First-principles data

* orthorhombic Mg2CdWTe6 in #44: PBEsol heat of formation -0.05 eV/atom
* tetragonal GdHf2Ge2 in #139: LDA (VWN) DOS near E_F (about ±0.2 eV) 0.941 states/eV per atom, spin polarization ratio near the Fermi energy -7.25 %, largest single-site spin moment (m_max) 6.915 Bohr magnetons
* hexagonal TiSiO4 in #186: PBE mean atomic volume 20.9 A^3/atom
* trigonal Ge2SbGaTe5 in #156, -3% biaxial strain parallel to (0001): rev-vdW-DF2 DOS near E_F (about ±0.2 eV) 0.364 states/eV per atom, E_strained − E_unstrained 12.21 meV atom⁻¹, half-trace of the in-plane stress tensor (compression negative) -2.384 GPa